Calculated properties

## Ga in place of one Ni atom 1.7 Å below the ferromagnetic Ni(100) surface
RPBE on rescaled rev-vdW-DF2 geometries results
remark: the same calculation in rev-vdW-DF2 missed its lab check on pure metals
E_f(Ga_Ni) vs. GaH3(g) − 3/2 H2(g) and FM solid Ni: -2.03 eV
seg. energy (ref. like site at depth 5.2 Å, negative favors this site): 0.07 eV

## Mo in place of one Al atom 2.9 Å below the Al-terminated NiAl(100) surface
RPBE on rescaled rev-vdW-DF2 geometries results
remark: the same calculation in rev-vdW-DF2 missed its lab check on pure metals; the clean slab may be magnetic
formation energy of substitutional Mo on the Al site (referenced to the elemental solids): 2.10 eV